r²SCAN+rVV10 predicts that the ThO₂ (111)/CuZn (110) interface has an interfacial distance of 2.38 Å. r²SCAN+rVV10 predicts that R3m Sb2TeSe2(0001) on P-3m1 MgI2(0001) has an ideal work of separation of 0.237 J m-2, a d_min (film–substrate) of 4.15 Å and an interfacial dipole of 0.0366 eV. r²SCAN+rVV10 with HSE06 band edges predicts that F-43m InSb(110) on I41/amd YVO4(100) has a valence band discontinuity ΔEv (positive if higher in InSb) of 4.10 eV and a conduction band discontinuity ΔEc (positive if higher in InSb) of -0.265 eV. r²SCAN+rVV10 with HSE06 band edges predicts that hexagonal MoSe₂ (0001) with a B2 TbZn (111) overlayer (remark: this method failed a lab check: a barrier's change between two metals on one substrate; 4f levels left out) has a Schottky barrier Φn of 0.416 eV and a Schottky barrier Φp of 0.986 eV. r²SCAN predicts that the interface between SbSn and a-Al₂O₃ (remark: a learned potential made the glass) has a vacuum work function of the electrode cleaved from the insulator of 4.31 eV and a work of separation with slabs frozen at the interface geometry of 0.525 J m-2. r²SCAN+rVV10 predicts that cubic ZrO₂ (110) covered by L12 VRh₃ (110) has a d_min (film–substrate) of 1.85 Å and an interfacial dipole of 1.50 eV. HSE06 with r²SCAN's spin-orbit shift predicts that a vertical SrFI/BiClTe heterostructure of monolayers has a theoretical Eg(BiClTe) of 1.54 eV and a theoretical Eg(SrFI) of 5.42 eV. HSE06 + SOC predicts that the CdS₁₋ₓSeₓ (x = 0.8125)/InAs₀.₁₈₇₅P₀.₇₅Sb₀.₀₆₂₅ heterojunction on a (110) GaSb substrate has a valence band discontinuity ΔEv (positive if higher in CdS₀.₁₈₇₅Se₀.₈₁₂₅) of -0.765 eV, a theoretical Eg(CdS₀.₁₈₇₅Se₀.₈₁₂₅) of 1.44 eV and a theoretical Eg(InAs₀.₁₈₇₅P₀.₇₅Sb₀.₀₆₂₅) of 0.574 eV. r²SCAN+rVV10 predicts that tetragonal Sr₂TiO₄ (001) covered by fcc Ni (100) (remark: this method failed a lab check: work of separation) has an ideal work of separation of 1.23 J m-2. r²SCAN+rVV10 with HSE06 band edges gives tetragonal Li₂CN₂ (213) with a cubic AuZn (110) overlayer (remark: this method failed a lab check: a barrier's change between two metals on one substrate) a Schottky barrier Φn of 2.78 eV and a Schottky barrier Φp of 2.14 eV. r²SCAN+rVV10 with HSE06 band edges gives monoclinic InTaO₄ (110) on top of tetragonal ZnGeP₂ (110) a valence band discontinuity ΔEv (positive if higher in InTaO₄) of -2.68 eV and a conduction band discontinuity ΔEc (positive if higher in InTaO₄) of 0.807 eV. r²SCAN+rVV10 with HSE06 band edges gives zircon-type YVO₄ (100) on top of orthorhombic Ba₂ZnAs₂ (010) a valence band discontinuity ΔEv (positive if higher in YVO₄) of -3.92 eV and a conduction band discontinuity ΔEc (positive if higher in YVO₄) of -0.585 eV. r²SCAN+rVV10 with HSE06 band edges predicts that tetragonal Cu₂ZnGeS₄ (001) on top of antifluorite K₂S (110), coincidence cell 2 has a valence band discontinuity ΔEv (positive if higher in Cu₂ZnGeS₄) of 0.535 eV and a conduction band discontinuity ΔEc (positive if higher in Cu₂ZnGeS₄) of -1.16 eV. r²SCAN+rVV10 with HSE06 band edges gives P63/mmc Zr2N2S(0001) on P63mc ZnO(10-10) a valence band discontinuity ΔEv (positive if higher in Zr₂N₂S) of 1.57 eV and a conduction band discontinuity ΔEc (positive if higher in Zr₂N₂S) of 0.479 eV. r²SCAN+rVV10 with HSE06 band edges predicts that Fm-3m Pt(100) on P-3m1 Hf2N2S(01-11), fit 3 (remark: this method failed a lab check: a barrier's change between two metals on one substrate) has a Schottky barrier Φn of 0.761 eV and a Schottky barrier Φp of 0.989 eV. r²SCAN+rVV10 predicts that hexagonal WC (10-10) covered by cubic TaN (100) has an ideal work of separation of 4.62 J m-2, a d_min (film–substrate) of 2.01 Å and a contact potential difference Φ(TaN) − Φ(WC) of -2.62 eV. HSE06 + SOC predicts that the InAs/In₀.₈₁₂₅Al₀.₁₂₅Ga₀.₀₆₂₅As heterojunction on a (001) GaP₀.₁₈₇₅Sb₀.₈₁₂₅ substrate has a conduction band discontinuity ΔEc (positive if higher in In₀.₈₁₂₅Al₀.₁₂₅Ga₀.₀₆₂₅As) of 0.175 eV, a valence band discontinuity ΔEv (positive if higher in InAs) of 0.119 eV, a theoretical Eg(InAs) of 0.315 eV and a theoretical Eg(In₀.₈₁₂₅Al₀.₁₂₅Ga₀.₀₆₂₅As) of 0.609 eV. r²SCAN+rVV10 gives cubic CaO (100) covered by C54 RuAl₂ (001) an ideal work of separation of 0.924 J m-2, a d_min (film–substrate) of 1.94 Å and an interfacial dipole of 2.64 eV. r²SCAN+rVV10 gives InSe (0001) [P-6m2] covered by face-centered cubic Pd (111) a d_min (film–substrate) of 2.44 Å and an interfacial dipole of 0.644 eV. HSE06 + SOC gives the GaP/GaAs heterojunction on a (001) GaAs₀.₇₅P₀.₂₅ substrate a conduction band discontinuity ΔEc (positive if higher in GaAs) of -0.00182 eV, a valence band discontinuity ΔEv (positive if higher in GaP) of -0.392 eV, a theoretical Eg(GaP) of 1.76 eV and a theoretical Eg(GaAs) of 1.36 eV. r²SCAN+rVV10 predicts that P-43n Ag3PO4(100) on Ibam SiSe2(010) has an ideal work of separation of 0.540 J m-2, a d_min (film–substrate) of 2.65 Å and an interfacial dipole of 0.990 eV. r²SCAN+rVV10 gives cubic GaSb (110) covered by rhombohedral PdCoO₂ (01-12) a d_min (film–substrate) of 1.96 Å and an interfacial dipole of 0.647 eV. r²SCAN+rVV10 gives a (0 0 1) slab of Cu₂CdGeTe₄ in I-42m a specific surface energy of 0.45 J m-2. optB86b-vdW predicts that BiGeTe₃ in P-31m has a theoretical density of 6.54 g/cm3, an energy relative to competing phases of 12 meV/atom and a total DOS at the Fermi energy of 0.01 per eV per atom.